Calculated properties

GaAl2N2P (P21), +3% uniaxial strain along [100] / DFT (PBE) / maximum first-shell P–neighbour separation r_max: 2.376 Å / ⟨ε⊥⟩: -0.767 %
orthorhombic Ta2AsP (Imm2), -3% biaxial strain parallel to (001) / r2SCAN meta-GGA / maximum first-shell P–neighbour separation r_max: 2.512 Å / ε⊥ (normal to the (001) plane): 3.088 %
monoclinic ZnAl2P2I2 (C2), -1% biaxial strain parallel to (001) / DFT (PBE) / maximum first-shell P–neighbour separation r_max: 2.308 Å / ε⊥ (normal to the (001) plane): 0.802 %
orthorhombic Al3PAs2 (Cmc21), +3% uniaxial strain parallel to [010] / DFT (PBEsol) / maximum first-shell P–neighbour separation r_max: 2.399 Å / ⟨ε⊥⟩: -0.747 %
orthorhombic GaPO4 (C2221) / DFT (PBEsol) / maximum first-shell P–neighbour separation r_max: 1.543 Å
orthorhombic In4PAs3 (Pmm2), +1.2% biaxial strain parallel to (001) / DFT (PBE) / maximum first-shell P–neighbour separation r_max: 2.621 Å / ε⊥ (normal to the (001) plane): -1.379 %
monoclinic In4Ga2P3As3 (Cm), +1% uniaxial strain parallel to [001] / r2SCAN meta-GGA / maximum first-shell P–neighbour separation r_max: 2.589 Å / ⟨ε⊥⟩: -0.335 %
monoclinic Nb2AsP3 (Cm), -2.25% uniaxial strain parallel to [001] / DFT (PBE) / maximum first-shell P–neighbour separation r_max: 3.009 Å / ⟨ε⊥⟩: 0.536 %
Ga6P2AsSb3 (Pm), -1.6% biaxial strain in the (001) plane / DFT (PBEsol) / maximum first-shell P–neighbour separation r_max: 2.427 Å / ε⊥ (normal to the (001) plane): 0.783 %
Zn3PBi (Pmm2), +0.8% biaxial strain in the (001) plane / DFT (PBEsol) / maximum first-shell P–neighbour separation r_max: 2.496 Å / ε⊥ (normal to the (001) plane): -1.050 %
TaWMo4P6 (Pmm2) / DFT (PBEsol) / maximum first-shell P–neighbour separation r_max: 2.490 Å
monoclinic Ga4P2SbAs (Cm), +2.4% biaxial strain parallel to (001) / DFT (PBEsol) / maximum first-shell P–neighbour separation r_max: 2.462 Å / ε⊥ (normal to the (001) plane): -1.716 %
monoclinic GeSi2P4 (P21/m), +1.2% biaxial strain parallel to (100) / DFT (PBEsol) / maximum first-shell P–neighbour separation r_max: 2.367 Å / ε⊥ (normal to the (100) plane): -1.235 %
Nb2AsP (Imm2), -0.75% biaxial strain in the (001) plane / DFT (PBEsol) / maximum first-shell P–neighbour separation r_max: 2.536 Å / ε⊥ (normal to the (001) plane): 0.768 %